elementary step CH3CO* + * → CH3* + CO* on Rh(111) / rev-vdW-DF2 / stretched C–C distance of the dissociating bond in the transition state: 1.87 Å / rigid-slab imaginary frequency at the first-order saddle point, given as a positive number: 478 cm^-1 / net Bader charge on the adsorbate in the activated complex: -0.37 e / zero-point energy contribution to the forward activation barrier: -0.10 eV
elementary step CCHC(O)CHCC* + * → CCCHCO* + CHC* on Mo(110) / rev-vdW-DF2 / stretched C–C distance of the dissociating bond in the transition state: 2.00 Å / rigid-slab imaginary frequency at the first-order saddle point, given as a positive number: 379 cm^-1 / net Bader charge on the adsorbate in the activated complex: -3.23 e / zero-point energy contribution to the forward activation barrier: -0.09 eV